| Compound | Symmetry | Method | Remark | Result |
|---|---|---|---|---|
| AgCuPdO$_2$ | P2, monoclinic | r2SCAN | - | maximum atomic magnetic moment μ$_{max}$ 0.56 μB; saturation magnetization 0.00 T; energy advantage of parallel spin alignment over the best alternative arrangement -34 meV per magnetic atom |
| Ta3CoB4 | Pnma | r2SCAN | - | maximum atomic magnetic moment μ$_{max}$ 1.06 μB; saturation magnetization 0.00 T; abs((N_↑ − N_↓)/(N_↑ + N_↓)) at E$_F$ 0.00 %; energy advantage of parallel spin alignment over the best alternative arrangement -13 meV per magnetic atom |
| Hf$_5$ZrNb$_2$Mn$_{11}$ | Pm, monoclinic | r2SCAN | the magnetic order is undecided | maximum atomic magnetic moment μ$_{max}$ 3.18 μB; saturation magnetization 0.07 T; abs((N_↑ − N_↓)/(N_↑ + N_↓)) at E$_F$ 6 % |
| LaYb$_2$N$_3$ | P6$_3$/mmc, hexagonal | r2SCAN | - | maximum atomic magnetic moment μ$_{max}$ 0.85 μB; saturation magnetization 0.00 T; abs((N_↑ − N_↓)/(N_↑ + N_↓)) at E$_F$ 0.00 %; energy advantage of parallel spin alignment over the best alternative arrangement -12 meV per magnetic atom |